Q: What does r²SCAN give for BaYMgNbO6 [P1]?
A: The first-neighbor distance r(Nb–O) is 1.95 Å, the first-neighbor distance r(Mg–O) is 2.08 Å, the first-neighbor distance r(Y–O) is 2.30 Å and the first-neighbor distance r(Ba–O) is 2.56 Å.

Task: estimate the r²SCAN result for BaLu2F8 [C2/m].
Answer: first-neighbor distance r(Lu–F) 2.21 Å and first-neighbor distance r(Ba–F) 2.72 Å

Q: What does r2SCAN+U give for TlCu(SeO4)(OH) [P21/m]?
A: The first-neighbor distance r(H–O) is 0.97 Å, the first-neighbor distance r(Se–O) is 1.63 Å, the first-neighbor distance r(Cu–O) is 1.92 Å and the first-neighbor distance r(Tl–O) is 2.64 Å.

Task: estimate the r²SCAN result for BaPtWO6 [P312].
Answer: first-neighbor distance r(W–O) 1.93 Å, first-neighbor distance r(Pt–O) 2.02 Å and first-neighbor distance r(Ba–O) 2.69 Å

Q: What does r²SCAN give for Hf3Au4Si2 [P-62m]?
A: The first-neighbor distance r(Au–Si) is 2.45 Å, the first-neighbor distance r(Au–Au) is 2.76 Å and the first-neighbor distance r(Hf–Au) is 2.78 Å.

Q: What does r²SCAN give for Sc2Mg2InGa [P-6m2]?
A: The first-neighbor distance r(Mg–Ga) is 2.72 Å, the first-neighbor distance r(Mg–In) is 2.72 Å and the first-neighbor distance r(Sc–Mg) is 3.16 Å.

Task: estimate the r²SCAN result for Sc9Sn3C2 [P-3m1].
Answer: first-neighbor distance r(Sc–C) 2.24 Å and first-neighbor distance r(Sc–Sn) 3.19 Å

Task: estimate the r²SCAN result for Rb2NbTe3O12 [R-3m].
Answer: first-neighbor distance r(Te–O) 1.93 Å, first-neighbor distance r(Nb–O) 1.98 Å and first-neighbor distance r(Rb–O) 3.15 Å

Task: estimate the r²SCAN result for Mg8CoAg2 [Immm].
Answer: first-neighbor distance r(Mg–Ag) 2.79 Å and first-neighbor distance r(Mg–Co) 2.83 Å

Task: estimate the r²SCAN result for TaMoGaC [P-3m1].
Answer: first-neighbor distance r(Mo–C) 2.12 Å, first-neighbor distance r(Ta–C) 2.17 Å and first-neighbor distance r(Mo–Ga) 2.73 Å

Task: estimate the r²SCAN result for HfAu6In [C2/m].
Answer: first-neighbor distance r(Au–Au) 2.89 Å, first-neighbor distance r(Hf–Au) 2.91 Å and first-neighbor distance r(Au–In) 2.94 Å

Q: What does r²SCAN give for Fe3Co2Ga3 [R3m]?
A: The first-neighbor distance r(Co–Ga) is 2.45 Å, the first-neighbor distance r(Fe–Ga) is 2.46 Å and the first-neighbor distance r(Fe–Fe) is 2.51 Å.

Q: What does r²SCAN give for BaRhIrSn2 [P4/nmm]?
A: The first-neighbor distance r(Rh–Sn) is 2.67 Å, the first-neighbor distance r(Ir–Sn) is 2.70 Å and the first-neighbor distance r(Ba–Rh) is 3.52 Å.

Q: What does r2SCAN+U give for FrRa2Co2F9 [R3m]?
A: The first-neighbor distance r(Co–F) is 1.99 Å, the first-neighbor distance r(Ra–F) is 2.80 Å and the first-neighbor distance r(Fr–F) is 3.02 Å.

Task: estimate the r²SCAN result for Ca2Ni4GaSi3 [P-4m2].
Answer: first-neighbor distance r(Ni–Si) 2.31 Å, first-neighbor distance r(Ni–Ga) 2.38 Å and first-neighbor distance r(Ca–Ni) 3.04 Å

Q: What does r²SCAN give for La4FeAg [C2/c]?
A: The first-neighbor distance r(La–Fe) is 2.90 Å and the first-neighbor distance r(La–Ag) is 3.23 Å.

Task: estimate the r2SCAN+U result for CsK2YbCr2O8 [Cm].
Answer: first-neighbor distance r(Cr–O) 1.63 Å, first-neighbor distance r(Yb–O) 2.21 Å, first-neighbor distance r(K–O) 2.72 Å and first-neighbor distance r(Cs–O) 3.14 Å

Task: estimate the r²SCAN result for MgMnRh2 [P4/mmm].
Answer: first-neighbor distance r(Mn–Rh) 2.61 Å and first-neighbor distance r(Mg–Rh) 2.68 Å

Task: estimate the r²SCAN result for YSc3Au2 [Pmc21].
Answer: first-neighbor distance r(Sc–Au) 2.70 Å and first-neighbor distance r(Y–Au) 2.88 Å

Task: estimate the r2SCAN+rVV10 result for K4CeTb3S8 [R-3m].
Answer: first-neighbor distance r(Tb–S) 2.77 Å, first-neighbor distance r(Ce–S) 2.84 Å and first-neighbor distance r(K–S) 3.14 Å

Q: What does r2SCAN+U give for CaLaCr2O6 [Pmn21]?
A: The first-neighbor distance r(Cr–O) is 1.93 Å, the first-neighbor distance r(Ca–O) is 2.35 Å and the first-neighbor distance r(La–O) is 2.39 Å.

Q: What does r²SCAN give for TiFePtAl [F-43m]?
A: The first-neighbor distance r(Fe–Al) is 2.62 Å and the first-neighbor distance r(Ti–Pt) is 2.62 Å.

Q: What does r²SCAN give for Ca2Y2In3 [R-3m]?
A: The first-neighbor distance r(Y–In) is 3.19 Å and the first-neighbor distance r(Ca–In) is 3.28 Å.

Task: estimate the r²SCAN result for Hf4NiGa [P4/mcc].
Answer: first-neighbor distance r(Ga–Ga) 2.62 Å, first-neighbor distance r(Ni–Ni) 2.62 Å and first-neighbor distance r(Hf–Ni) 2.72 Å